ωB97M-V/SMD//B3LYP-D4 run on transition state in the aqueous cleavage of the Ge-Ge bond of GeH2-Ge on an edge of a ten-atom cage cut from germanium and capped with H, as on a (100) face (a cluster model of germanium) by HF, 3 further explicit waters, etchant at 1 mol/L, direct path with no adduct; at this point: Ge-F forms, Ge-Ge breaks and 4 H transfers finished: Ge(central)–Ge(leaving) Wiberg index = 0.09, IAO-derived charge of the germanium center = 0.69 e, partial charge on the leaving germanium from intrinsic atomic orbital analysis = -0.23 e, bond order (Wiberg) of the nascent Ge–F bond = 0.52
ωB97M-V/SMD//B3LYP-D4 run on first transition state in the aqueous oxidation of the Ge-Ge bond of GeH2(OH)-GeH3 (a cluster model of germanium) by peracetic acid with HF, 3 further explicit waters, etchant at 1 mol/L, its parts already together, multistep oxidation; at this point: Ge-O forms and 2 H transfers finished: Ge(central)–Ge(leaving) Wiberg index = 0.97, IAO-derived charge of the germanium center = 0.63 e, partial charge on the leaving germanium from intrinsic atomic orbital analysis = 0.28 e, bond order (Wiberg) of the nascent Ge–O bond = 0.30
ωB97M-V/SMD//B3LYP-D4 run on the intermediate in the aqueous oxidation of the Ge-Ge bond of Ge(GeH3)(OH)2-GeH3 (a cluster model of germanium) by H2SO5, 3 further explicit waters, etchant at 1 mol/L, its parts already together, multistep oxidation; at this point: adduct finished: Ge(central)–Ge(leaving) Wiberg index = 0.93, IAO-derived charge of the germanium center = 0.89 e, partial charge on the leaving germanium from intrinsic atomic orbital analysis = 0.28 e
ωB97M-V/SMD//B3LYP-D4 run on the transition state in the aqueous oxidation of the Ge-Ge bond of GeH2-Ge on an edge of a ten-atom cage cut from germanium and capped with H, as on a (100) face (a cluster model of germanium) by H2O2, 3 further explicit waters, etchant at 1 mol/L, one-step oxidation; at this point: 2 Ge-O bonds form, Ge-Ge breaks, O-O breaks and H transfer (remark: probably too high, as this functional overestimates saddles with a long O-O bond) finished: Ge(central)–Ge(leaving) Wiberg index = 0.67, IAO-derived charge of the germanium center = 0.27 e, partial charge on the leaving germanium from intrinsic atomic orbital analysis = 0.15 e, bond order (Wiberg) of the nascent Ge–O bond = 0.24
ωB97M-V/SMD//B3LYP-D4 run on second transition state in the aqueous oxidation of the Ge-Ge bond of Ge(OGeH3)3-GeH3 (a cluster model of germanium under its native oxide) by H2O2, 3 further explicit waters, etchant at 1 mol/L, multistep oxidation; at this point: Ge-O forms, Ge-Ge breaks, O-O breaks and H transfer finished: Ge(central)–Ge(leaving) Wiberg index = 0.70, IAO-derived charge of the germanium center = 1.36 e, partial charge on the leaving germanium from intrinsic atomic orbital analysis = 0.30 e
ωB97M-V/SMD//B3LYP-D4 run on the first intermediate in the aqueous cleavage of the Ge-Ge bond of GeH(OH)2-GeH3 (a cluster model of germanium) by OH⁻ with N(CH3)4⁺, 3 further explicit waters, etchant at 1 mol/L, its parts already together, associative path; at this point: adduct finished: Ge(central)–Ge(leaving) Wiberg index = 0.92, IAO-derived charge of the germanium center = 1.04 e, partial charge on the leaving germanium from intrinsic atomic orbital analysis = 0.20 e